the (11-20)-oriented 180° domain wall in Al0.875B0.125N with the wurtzite structure (a-plane (armchair) inversion domain boundary, one random occupation of 240 lattice sites) was studied in r²SCAN+rVV10, where its average aluminum bond length within a domain equals 1.881 Å, its average boron bond length within a domain equals 1.667 Å, its average aluminum bond length at the domain wall equals 1.875 Å and its average boron bond length at the domain wall equals 1.658 Å. SrTiO3 (perovskite, 4 f.u. cell, 1 La in place of Sr, 1 Al in place of Ti) (lowest-energy configuration found, (001) film under +1% biaxial strain, space group P1) was studied in r²SCAN+rVV10 (remark: not checked against measurements; for one orientation of the dopants), where its mean distance between aluminum and its coordinating neighbours equals 1.931 Å, its length of the shortest bond to any aluminum atom equals 1.914 Å, its effective coordination number (ECoN) of Al equals 6, its largest aluminum shift from the ideal position equals 0.01 Å and its largest oxygen shift from the ideal position equals 0.29 Å. Within r²SCAN+rVV10, the (11-20)-oriented 180° domain wall in Al0.833Y0.167N with the wurtzite structure (a-plane (armchair) inversion domain boundary, one random occupation of 240 lattice sites) is found to have an average aluminum bond length within a domain of 1.913 Å, an average yttrium bond length within a domain of 2.215 Å, an average aluminum bond length at the domain wall of 1.909 Å and an average yttrium bond length at the domain wall of 2.217 Å. the (11-20)-oriented 180° domain wall in Al0.917Y0.083N with the wurtzite structure (a-plane (armchair) inversion domain boundary, one random occupation of 240 lattice sites) was studied in r²SCAN+rVV10, where its average aluminum bond length within a domain equals 1.901 Å, its average yttrium bond length within a domain equals 2.200 Å, its average aluminum bond length at the domain wall equals 1.894 Å and its average yttrium bond length at the domain wall equals 2.234 Å. the (11-20)-oriented 180° domain wall in Al0.917La0.083N with the wurtzite structure (a-plane (armchair) inversion domain boundary, one random occupation of 240 lattice sites) was studied in r²SCAN+rVV10, where its average aluminum bond length within a domain equals 1.907 Å, its average lanthanum bond length within a domain equals 2.326 Å, its average aluminum bond length at the domain wall equals 1.899 Å and its average lanthanum bond length at the domain wall equals 2.336 Å. Within r²SCAN+rVV10, the (11-20)-oriented 180° domain wall in Al0.542Sc0.458N with the wurtzite structure (a-plane (armchair) inversion domain boundary, one random occupation of 240 lattice sites) is found to have an average aluminum bond length within a domain of 1.918 Å, an average scandium bond length within a domain of 2.108 Å, an average aluminum bond length at the domain wall of 1.916 Å and an average scandium bond length at the domain wall of 2.117 Å. Within r²SCAN+rVV10, rutile TiO2 codoped with 1 Al_Ti and 1 F_O per 8 f.u. ((110) film, biaxial strain ε = -2%, minimum-energy configuration among those sampled, Cm space group) (remark: not checked against measurements) is found to have a mean distance between aluminum and its coordinating neighbours of 1.878 Å, a length of the shortest bond to any aluminum atom of 1.867 Å, an effective coordination number (ECoN) of Al of 6, a largest aluminum shift from the ideal position of 0.01 Å, a mean distance between titanium and its coordinating neighbours of 1.915 Å and a length of the shortest bond to any titanium atom of 1.790 Å. rutile TiO2 with 2 Ti replaced by Al and 1 oxygen vacancy in a supercell of 8 formula units (lowest-energy arrangement considered, (101) film with in-plane lattice parameters fixed to those of RuO2, SG P1) was studied in r²SCAN+rVV10 (remark: not checked against measurements), where its mean distance between aluminum and its coordinating neighbours equals 1.871 Å, its length of the shortest bond to any aluminum atom equals 1.781 Å, its effective coordination number (ECoN) of Al equals 5.4, its largest aluminum shift from the ideal position equals 0.28 Å, its mean distance between titanium and its coordinating neighbours equals 1.926 Å and its length of the shortest bond to any titanium atom equals 1.751 Å. rutile TiO2 with 1 Al for Ti and 1 F for O in 8 formula units (lowest arrangement found, (110) film clamped to the lattice of RuO2, space group Cm) was studied in r²SCAN+rVV10 (remark: not checked against measurements), where its mean distance between aluminum and its coordinating neighbours equals 1.916 Å, its length of the shortest bond to any aluminum atom equals 1.880 Å, its effective coordination number (ECoN) of Al equals 5.9, its largest aluminum shift from the ideal position equals 0.02 Å, its mean distance between titanium and its coordinating neighbours equals 1.942 Å and its length of the shortest bond to any titanium atom equals 1.799 Å. Within r²SCAN+rVV10, the (11-20)-oriented 180° domain wall in AlN with the wurtzite structure (armchair 180° wall, a-lattice strained biaxially by +1%, ⊥ P_s) is found to have an average aluminum bond length within a domain of 1.899 Å, an average aluminum bond length at the domain wall of 1.893 Å and an average bond distance around Al in the transition state of domain-wall migration of 1.904 Å. the 180° domain wall on (10-10) in wurtzite Al0.926Zn0.037Hf0.037N (the zigzag inversion boundary IDB*, one random arrangement of 216 sites) was studied in r²SCAN+rVV10, where its average aluminum bond length within a domain equals 1.893 Å, its average zinc bond length within a domain equals 2.022 Å, its average hafnium bond length within a domain equals 2.028 Å, its average aluminum bond length at the domain wall equals 1.888 Å, its average zinc bond length at the domain wall equals 2.032 Å and its average hafnium bond length at the domain wall equals 2.026 Å. the 180° domain wall on (11-20) in wurtzite Al0.667Ga0.333N (the armchair inversion boundary, one random arrangement of 240 sites) was studied in r²SCAN+rVV10, where its average aluminum bond length within a domain equals 1.891 Å, its average gallium bond length within a domain equals 1.941 Å, its average aluminum bond length at the domain wall equals 1.884 Å and its average gallium bond length at the domain wall equals 1.936 Å. Within r²SCAN+rVV10, the (11-20)-oriented 180° domain wall in Al0.500Mg0.250Zr0.250N with the wurtzite structure (a-plane (armchair) inversion domain boundary, one random occupation of 240 lattice sites) is found to have an average aluminum bond length within a domain of 1.917 Å, an average magnesium bond length within a domain of 2.076 Å, an average zirconium bond length within a domain of 2.101 Å, an average aluminum bond length at the domain wall of 1.913 Å, an average magnesium bond length at the domain wall of 2.090 Å and an average zirconium bond length at the domain wall of 2.099 Å. Within r²SCAN+rVV10, rutile TiO2 with 2 Ti replaced by Al and 1 oxygen vacancy in a supercell of 16 formula units (lowest arrangement found, (101) film strained 50% of the way to the lattice of RuO2, space group P1) (remark: not checked against measurements; the rutile cell can't hold a distortion that may lower it; for one orientation of the dopants) is found to have a mean distance between aluminum and its coordinating neighbours of 1.898 Å, a length of the shortest bond to any aluminum atom of 1.863 Å, an effective coordination number (ECoN) of Al of 6, a largest aluminum shift from the ideal position of 0.07 Å, a mean distance between titanium and its coordinating neighbours of 1.933 Å and a length of the shortest bond to any titanium atom of 1.754 Å. the (10-10)-oriented 180° domain wall in Al0.833Sc0.083Ga0.083N with the wurtzite structure (zigzag-type IDB*, one random solid-solution snapshot, N = 216 sites) was studied in r²SCAN+rVV10, where its average aluminum bond length within a domain equals 1.895 Å, its average scandium bond length within a domain equals 2.055 Å, its average gallium bond length within a domain equals 1.950 Å, its average aluminum bond length at the domain wall equals 1.889 Å, its average scandium bond length at the domain wall equals 2.057 Å and its average gallium bond length at the domain wall equals 1.949 Å. Within r²SCAN+rVV10, the (21-30)-oriented 180° domain wall in Al0.667Y0.333N with the wurtzite structure (IDB* wall with one kink per 2.5 unit cells, moving by kink propagation, one random alloy configuration with 216 sites) is found to have an average aluminum bond length within a domain of 1.934 Å, an average yttrium bond length within a domain of 2.242 Å, an average aluminum bond length at the domain wall of 1.938 Å and an average yttrium bond length at the domain wall of 2.246 Å.